{"formula": "gallium nitride", "case": "Ru_Ga center, charge -1, spin 2, about Cs symmetry, nucleus: Ru with 4 N at 2.13 to 2.16 Å, part of the defect and with the most spin", "xc": "PBEsol on HSE06 geometries", "remark": "the ground state is unsure", "integrated spin magnetization in the atom's Voronoi volume [electrons]": 2.767}
{"formula": "hafnon (hafnium silicate)", "case": "Cu_Hf center, charge +1, spin 2, about C1 symmetry, nucleus: Si with 4 O at 1.60 to 1.71 Å, 4.11 Å from the atom with the most spin", "xc": "r2SCAN on HSE06 geometries", "remark": "a lower, rearranged state exists", "integrated spin magnetization in the atom's Voronoi volume [electrons]": -0.012}
{"formula": "monoclinic hafnium oxide", "sg": "P2_1/c, no. 14", "case": "In_Hf-Li_i complex, charge -1, spin 1/2, about C1 symmetry, nucleus: Hf with 7 O at 2.04 to 2.24 Å, 3.6 Å from the atom with the most spin", "xc": "DFT-HSE06", "remark": "this charge is never the stable one", "integrated spin magnetization in the atom's Voronoi volume [electrons]": 0.009, "Nd↑ − Nd↓ in the atom's PAW sphere [electrons]": 0.009}
{"formula": "gallium phosphide", "case": "Sb_Ga center, charge -1, spin 1/2, about C3v symmetry, nucleus: P with 3 Ga at 2.32 to 2.35 Å and 1 Sb at 2.59 Å, 2.59 Å from the atom with the most spin, mean of 3 alike", "xc": "DFT-HSE06", "integrated spin magnetization in the atom's Voronoi volume [electrons]": 0.059, "s-orbital spin population in the atom's PAW sphere [electrons]": 0.001, "p-projected spin magnetization within the atom's PAW sphere [electrons]": 0.026, "Nd↑ − Nd↓ in the atom's PAW sphere [electrons]": 0.002}
{"formula": "monoclinic zirconia", "case": "Mg_Zr-V_O complex, charge +1, spin 1/2, on the O site with 3 Zr at a mean 2.09 Å, about C1 symmetry, nucleus: Zr with 7 O at 2.09 to 2.34 Å, 3.9 Å from the atom with the most spin", "xc": "DFT-HSE06", "remark": "this charge is never the stable one", "integrated spin magnetization in the atom's Voronoi volume [electrons]": -0.002, "Nd↑ − Nd↓ in the atom's PAW sphere [electrons]": -0.001}
{"formula": "diamond cubic Si", "sg": "Fd-3m", "case": "Sn on Si's site next to interstitial Co, charge +1, spin 1, about C2v symmetry, nucleus: Si with 4 Si at 2.35 to 2.39 Å and 1 Co at 2.40 Å, 2.4 Å from the atom with the most spin, mean of 2 alike", "xc": "PBEsol on HSE06 geometries", "integrated spin magnetization in the atom's Voronoi volume [electrons]": 0.051}
{"formula": "indium phosphide", "case": "Ga_P center, charge -1, spin 1/2, about C1 symmetry, nucleus: Ga with 4 In at 2.52 to 2.68 Å, part of the defect and with the most spin", "xc": "DFT-HSE06", "integrated spin magnetization in the atom's Voronoi volume [electrons]": 0.305, "s-orbital spin population in the atom's PAW sphere [electrons]": 0.001, "p-projected spin magnetization within the atom's PAW sphere [electrons]": 0.221, "Nd↑ − Nd↓ in the atom's PAW sphere [electrons]": 0.009}
{"formula": "4H-silicon carbide", "case": "Ga_Si-O_C complex, 4H polytype, charge 0, spin 1/2, on the hexagonal site of Si and the quasi-cubic site of C, about C1 symmetry, nucleus: Si with 4 C at 1.88 to 1.90 Å, 2.88 Å from the atom with the most spin", "xc": "DD-PBE0 on HSE06 geometries", "integrated spin magnetization in the atom's Voronoi volume [electrons]": 0.036}